Calculated properties

Compound	Space group	Theory	Remark	Top optical phonon [cm⁻¹]
trigonal Mn2CaAs2	P-3m1, no. 164	DFT (r2SCAN)	without LO-TO splitting	240
Sr3Cu2Sc2O5Se2	I4/mmm	DFT (r2SCAN)	without LO-TO splitting	748